Simulation summary

Crystal & Case & Method & Remark & Result \\
\hline
clean W(110) surface & reaction HfCp(NMe2)3 → C11H22HfN3* + H* (by C-H scission; HfCp(NMe2)3 = (cyclopentadienyl)tris(dimethylamido)hafnium) at a full inhibitor layer of aniline (bound by aniline → C6H6N* + ½ H2; 2.7 per nm²), in-plane cell area 1.48 nm² & r²SCAN+rVV10 & not checked against measurements; a product has no bond to the surface, and might desorb & reaction energy from the separated reactants to the adsorbed products -0.18 eV \\
amorphous HfO$_{2}$ surface bearing 6.7 OH groups per nm² & reaction HfCl4 → HfCl3* + Cl* at a full inhibitor layer of pivalic acid (bound by tBuCOOH + OH* → C5H9O2* + H2O; 3.3 per nm²), in-plane cell area 1.19 nm² & r²SCAN+rVV10 & not checked against measurements; a product has no bond to the surface, and might desorb; a surface atom is drawn up, over an unknown barrier; one patch of a glass that a learned potential made & reaction energy from the separated reactants to the adsorbed products -0.09 eV \\
bare TiN(100) & reaction MoCl5 → MoCl4* + Cl* at a full inhibitor layer of acetone (bound by acetone → C3H5O* + ½ H2; 3.4 per nm²), less one molecule per cell,, 1.78 nm² cell & r²SCAN+rVV10 & not checked against measurements & reaction energy from the separated reactants to the adsorbed products -3.47 eV \\
clean Mo(110) surface & reaction [C4H9S]* + ZnEt2 → Et* + [C4H9S]ZnEt (ZnEt2 = diethylzinc) at a full inhibitor layer of butanethiol (bound by BuSH → C4H9S* + ½ H2; 5.9 per nm²), in-plane cell area 1.54 nm² & r²SCAN+rVV10 & not checked against measurements & overall energy change of reaction from isolated reactants to isolated products 2.77 eV \\
amorphous WO3 with 4.1 OH per nm² (a model of tungsten's native oxide) & reaction Mo(MeCp)(CO)2(NO) → Mo(CO)2(NO)* + MeCp* (Mo(MeCp)(CO)2(NO) = dicarbonyl(methylcyclopentadienyl)(nitrosyl)molybdenum), 1.46 nm² cell & optB88-vdW//r²SCAN+rVV10 & not checked against measurements; one patch of a glass that a learned potential made & reaction energy from the separated reactants to the adsorbed products 0.01 eV \\
Si$_{0.5}$Ge$_{0.5}$(100)-2×1 surface with one hydrogen atom bonded to each end of every dimer & reaction Si-H* + B2H6 → Si-B2H5* + H2, in-plane cell area 1.22 nm² & ωB97M-V//r²SCAN+rVV10 & not checked against measurements; one random arrangement of the alloy & reaction energy from the separated reactants to the adsorbed products -0.04 eV; overall energy change of reaction from isolated reactants to isolated products 0.02 eV; by-product desorption energy 0.06 eV \\
disordered RuO2 layer on Ru(0001), with 3.8 OH per nm² (a model of ruthenium's native oxide), carrying the product of O-H* + MoF6 → O-MoF5* + HF & reaction MoF5* + H2 → MoHF4* + HF, in-plane cell area 1.57 nm² & RPBE//r²SCAN+rVV10 & not checked against measurements; its electronic state is in doubt; one patch of a glass that a learned potential made; the precursor's own reaction is doubtful; the product isn't quite the equation's & reaction energy from the separated reactants to the adsorbed products 0.93 eV; overall energy change of reaction from isolated reactants to isolated products 0.92 eV \\
amorphous SiO$_{2}$ surface bearing 4.1 OH groups per nm² & reaction [C8H18O3P]* + Ru(tmm)(CO)3 → [C8H18O3P]Ru(tmm)(CO)2* + CO (Ru(tmm)(CO)3 = tricarbonyl(trimethylenemethane)ruthenium) at a full inhibitor layer of octylphosphonic acid (bound by OctPO3H2 + OH* → PC8H18O3* + H2O; 4.1 per nm²), less one molecule per cell,, in-plane cell area 1.45 nm² & optB88-vdW//r²SCAN+rVV10 & not checked against measurements; one patch of a glass that a learned potential made; the reference layer relaxed to a lower form; the slab has a lower form & reaction energy from the separated reactants to the adsorbed products 1.41 eV \\
bare Pt(111) & reaction C4H7O* + H2 → butanal + H* at a full inhibitor layer of butanal (bound by butanal → C4H7O* + ½ H2; 5.4 per nm²), 1.67 nm² cell & RPBE//r²SCAN+rVV10 & r2SCAN+rVV10 missed its lab check on layers' densities and losses & overall energy change of reaction from isolated reactants to isolated products -1.07 eV \\
clean Cu(110) surface & reaction Ru(EtCp)2 → Ru(EtCp)* + EtCp* (Ru(EtCp)2 = bis(ethylcyclopentadienyl)ruthenium), in-plane cell area 1.08 nm² & RPBE//r²SCAN+rVV10 & not checked against measurements & reaction energy from the separated reactants to the adsorbed products 1.02 eV \\
β-Si$_{3}$N$_{4}$(0001) (surface groups per nm²: 6.0 Si-H, 6.0 NH) & reaction Si-H* + Ru(EtCp)2 → Si-Ru(EtCp)* + EtCpH (Ru(EtCp)2 = bis(ethylcyclopentadienyl)ruthenium), in-plane cell area 1.50 nm² & ωB97M-V//r²SCAN+rVV10 & not checked against measurements & reaction energy from the separated reactants to the adsorbed products 1.54 eV; overall energy change of reaction from isolated reactants to isolated products 1.99 eV; by-product desorption energy 0.44 eV \\
clean Rh(111) surface & reaction SiMe3(NMe2) → C5H14NSi* + H* (by C-H scission; SiMe3(NMe2) = (dimethylamino)trimethylsilane), in-plane cell area 0.99 nm² & r²SCAN+rVV10 & not checked against measurements; r2SCAN+rVV10's magnetism here may be an artefact & reaction energy before product desorption, relative to the separated reactants, with the surface annealed -1.95 eV \\
hydroxylated ($\bar{1}$11) surface of monoclinic ZrO$_{2}$, with 4.5 bridging OH groups per nm² & reaction Zr(NMe2)4 → Zr(NMe2)3* + NMe2* (Zr(NMe2)4 = tetrakis(dimethylamido)zirconium) at a full inhibitor layer of aniline (bound by aniline + OH* → C6H6N* + H2O; 2.3 per nm²), less one molecule per cell,, in-plane cell area 1.33 nm² & rev-vdW-DF2//r²SCAN+rVV10 & not checked against measurements; other bonds change too & reaction energy from the separated reactants to the adsorbed products -2.17 eV \\
amorphous MoO3 with 4.1 OH per nm² (a model of molybdenum's native oxide) & reaction [C2H5O]* + MoO2Cl2 → Cl* + [C2H5O]MoO2Cl at a full inhibitor layer of ethanol (bound by EtOH + OH* → C2H5O* + H2O; 3.4 per nm²), less one molecule per cell,, 1.46 nm² cell & r²SCAN+rVV10 & not checked against measurements; one patch of a glass that a learned potential made & overall energy change of reaction from isolated reactants to isolated products 0.25 eV \\
clean Ru(0001) surface & reaction [C7H5O2]* + Ru(tmm)(CO)3 → [C7H5O2]Ru(tmm)(CO)2* + CO (Ru(tmm)(CO)3 = tricarbonyl(trimethylenemethane)ruthenium) at a full inhibitor layer of benzoic acid (bound by PhCOOH → C7H5O2* + ½ H2; 1.9 per nm²), in-plane cell area 1.57 nm² & optB88-vdW//r²SCAN+rVV10 & not checked against measurements & reaction energy from the separated reactants to the adsorbed products 0.52 eV; overall energy change of reaction from isolated reactants to isolated products 0.74 eV \\
clean (110) surface of NiAl & reaction [C4H9S]* + MoCl5 → Cl* + [C4H9S]MoCl4 at a full inhibitor layer of butanethiol (bound by BuSH → C4H9S* + ½ H2; 6.5 per nm²), less one molecule per cell,, in-plane cell area 0.92 nm² & rev-vdW-DF2//r²SCAN+rVV10 & not checked against measurements; the reference layer relaxed to a lower form & overall energy change of reaction from isolated reactants to isolated products -0.50 eV \\
amorphous Al$_{2}$O$_{3}$ surface bearing 7.2 OH groups per nm² & reaction O-H* + SiHCl3 → O-SiHCl2* + HCl, in-plane cell area 1.11 nm² & rev-vdW-DF2//r²SCAN+rVV10 & not checked against measurements; one patch of a glass that a learned potential made; other bonds change too; the slab has a lower form & reaction energy from the separated reactants to the adsorbed products -1.27 eV \\
bare cubic TaN(100), distorted & reaction SiMe3(NMe2) → C5H14NSi* + H* (by C-H scission, on the surface's metal atoms; SiMe3(NMe2) = (dimethylamino)trimethylsilane), 1.54 nm² cell & r²SCAN+rVV10 & not checked against measurements; a structure isn't fully relaxed; the ideal slab's distortion is peculiar to this cell & reaction energy from the separated reactants to the adsorbed products -2.70 eV \\
native cobalt oxide, modelled as wurtzite CoO(0001) with 5.7 bridging OH/nm² & reaction Ru(tmm)(CO)3 → Ru(tmm)(CO)2* + CO (Ru(tmm)(CO)3 = tricarbonyl(trimethylenemethane)ruthenium) at a full inhibitor layer of ethanol (bound by EtOH + OH* → C2H5O* + H2O; 5.7 per nm²), less one molecule per cell,, in-plane cell area 1.40 nm² & rev-vdW-DF2//r²SCAN+rVV10 & not checked against measurements; this method nearly closes the oxide's gap & reaction energy from the separated reactants to the adsorbed products 2.05 eV; overall energy change of reaction from isolated reactants to isolated products 2.06 eV \\